First-principles data

Calculations on the C$_{Si}$-Sc$_{Si}$ complex in 4H-silicon carbide [P6$_{3}$mc] (4H polytype, charge 0, spin 1/2, on the hexagonal site of Si and the quasi-cubic site of Si, about Cs symmetry, nucleus: Si with 4 C at 1.87 to 1.89 Å, 1.87 Å from the atom with the most spin) with PBEsol on HSE06 geometries (remark: the isotropic part lacks core polarization) yield an isotropic hyperfine interaction with the ²⁹Si nucleus of 21.6 MHz and an axial component b of the ²⁹Si hyperfine tensor (A∥ = a + 2b) of 0.23 MHz. Calculations on dicobalt hexacarbonyl tert-butylacetylene adsorbed on bare rutile SnO2(110) (coverage 0.78 per nm², intact) with rev-vdW-DF2//r2SCAN+rVV10 (remark: not checked against measurements; depends on the slab's thickness) yield an adsorbate binding energy E$_{b}$ (more negative = stronger binding) of -1.12 eV. With DD-PBE0 on HSE06 geometries, we obtain for the C$_{O}$-Sr$_{Hf}$ complex in monoclinic hafnium dioxide [P2$_{1}$/c] (charge -1, spin 1/2, on the O site with 3 Hf at a mean 2.08 Å, about C1 symmetry, nucleus: O with 1 C at 1.47 Å and 3 Hf at 2.19 to 2.24 Å, 1.47 Å from the atom with the most spin) a ¹⁷O Fermi contact term of -9.16 MHz, an anisotropic ¹⁷O hyperfine coupling constant b (A∥ = a + 2b) of -11.2 MHz, a ¹⁷O nuclear quadrupole coupling e²Qq/h of -7.05 MHz and a Voronoi spin population of the atom of 0.068 electrons. Calculations on an O atom (bonded to 2 In and 1 Ga at 1.87 to 2.15 Å) in a-In-Ga-O (cation ratio In:Ga = 1:2) (defect-free quenched configuration #8) with LAK on r2SCAN geometries (remark: such values missed their lab check; a learned potential made the glass) yield a ¹⁷O NMR quadrupolar coupling parameter C_Q of 4.78 MHz. Calculations on an H atom (neighbours Ga at 1.54 Å (which has 4 O); nearest O at 2.47 and 2.50 Å) at interstitial H (charge -1; as H on metal; nearest metals Ga at 1.5 Å, Ga at 2.3 Å, Ga at 2.9 Å, Ga at 3.3 Å and In at 3.4 Å) in a-In-Ga-O (cation ratio In:Ga = 1:5) with r2SCAN meta-GGA (remark: such values missed their lab check, which had only other elements; a learned potential made the glass; usually not the lowest form at this charge) yield a ²H quadrupole coupling constant C_Q of 0.087 MHz and an asymmetry parameter η of the electric field gradient tensor of 0.12. Calculations on In(CH$_{3}$)$_{2}$(OH) + H$_{2}$O → In(CH$_{3}$)(OH)$_{2}$ + CH$_{4}$ (gas-phase protonolysis) with transition-state theory with Eckart tunneling on r2SCAN-D4//ωB97X-D3(BJ) (remark: the same calculation in ωB97M-V missed its lab check on rates) yield a log10 of the high-pressure-limit rate constant (cm³ molecule⁻¹ s⁻¹) at 100 °C of -19.1, a log10 of the high-pressure-limit rate constant (cm³ molecule⁻¹ s⁻¹) at 200 °C of -18.0, a log10 of the high-pressure-limit rate constant (cm³ molecule⁻¹ s⁻¹) at 300 °C of -17.2 and a log10 of the high-pressure-limit rate constant (cm³ molecule⁻¹ s⁻¹) at 400 °C of -16.6. Calculations on antipolar orthorhombic (Pbca) HfO2 with Y on 6.25% of the cation sites and compensating vacancies on 1.56% of the O sites (clamped to the polar phase's (001) plane at +3% biaxial strain, in its own lowest orientation, one quasi-random Hf30Y2O63 cell) with DFT-LDA (remark: not checked against measurements) yield a total energy relative to the ferroelectric orthorhombic (Pca2_1) film of -28.7 meV per formula unit. Calculations on an O atom (bonded to 2 In and 1 Zn; 2.59 Å from the defect) at an O vacancy holding one H (charge -1; as H on metal; the missing O was bonded to 3 In and 1 Zn; nearest metals In at 2.2 Å, In at 2.2 Å, Zn at 2.3 Å, In at 2.3 Å and In at 3.1 Å) in a-In-Zn-O (cation ratio In:Zn = 1:2) with r2SCAN meta-GGA (remark: not checked against measurements; a learned potential made the glass; it may ionize in a larger cell; metals trap two of the electrons, and in HSE06 such forms are almost never as stable as charge +1; without the cell's charged background, about 0.2 eV higher per unit of positive charge; with the core hole its sign may differ) yield an initial-state chemical shift of the O 1s binding energy from its mean in the defect-free film of -0.30 eV and a defect-induced initial-state shift in the O 1s binding energy of the same atom of 0.16 eV. With transition-state theory on HSE06-D3(BJ)//r2SCAN+rVV10, we obtain for the reaction O-GaCl2* + H2O → O-GaCl(OH)* + HCl (co-reactant's ligand exchange; following O-H* + GaCl3 → O-GaCl2* + HCl; the grafted Ga is bonded to one O and two OH of the surface) on hydroxylated β-Ga2O3(010), with 5.8 terminal OH and 5.8 bridging OH per nm² (1.37 nm² cell) (remark: r2SCAN+rVV10 missed its lab check on barriers; the barrier may be largely the molecule's release from another site; the saddle may be that of another motion) a log10 of the reaction rate per free site in s⁻¹ from the gas at 1 Torr and 100 °C of -5.5, a log10 of the reaction rate per free site in s⁻¹ from the gas at 1 Torr and 200 °C of -4.1, a log10 of the reaction rate per free site in s⁻¹ from the gas at 1 Torr and 300 °C of -3.2, a log10 of the reaction rate per free site in s⁻¹ from the gas at 1 Torr and 400 °C of -2.5, a log10 of the rate constant in s⁻¹ from the adsorbed state at 100 °C of -4.1 and a log10 of the rate constant in s⁻¹ from the adsorbed state at 200 °C of -0.7. With HSE06 on r2SCAN+rVV10 geometries, we obtain for Ba/Nb co-doped tetragonal HfO$_{2}$ (P42/nmc) with 6.25% Ba and 12.5% Nb on the cation sites (zero external stress, random alloy modelled by one Hf$_{26}$Nb$_{4}$Ba$_{2}$O$_{64}$ SQS) (remark: the same calculation in r2SCAN+rVV10 missed its lab check; the tetragonal cell is distorted, and is tetragonal only on average) an energy above the polar orthorhombic phase (Pca2_1) of -10.6 meV per formula unit. With r2SCAN on r2SCAN+rVV10 geometries, we obtain for a C atom (in C9H17N2Zr; bonded to H, 2 C and Zr; one of 5 alike) of the adsorbed product of the step Si-H* + ZrCp(NMe2)3 → Si-Zr(C5H5)(NMe2)2* + HNMe2 on H-terminated Si$_{0.5}$Ge$_{0.5}$(100)-(2×1) (one H per dimer atom) (coverage 0.82 × 10¹⁴ cm⁻²) (remark: one random arrangement of the alloy; the product may have lower forms) a ground-state q$_{Bader}$(C) of -0.23 e, a q$_{Bader}$(C) with the core hole (hole charge included) of -1.29 e, a core-hole-induced increase in the adsorbate's Bader electron count (overestimates CT) of 0.19 and a difference between the highest and lowest initial-state C 1s shifts of like atoms of 0.14 eV. With DD-PBE0 on HSE06 geometries, we obtain for the Al$_{Hf}$-Ga$_{Hf}$ complex in ordered Hf$_{0.5}$Zr$_{0.5}$O$_{2}$ [Pc] (polar orthorhombic phase, Hf and Zr in alternate (001) planes, charge -1, spin 1/2, about C1 symmetry, nucleus: Zr with 7 O at 2.05 to 2.34 Å, 3.5 Å from the atom with the most spin) (remark: this charge is never the stable one; the isotropic part lacks core polarization) an axial hyperfine parameter b of ⁹¹Zr (defined by A∥ = a + 2b) of -0.37 MHz.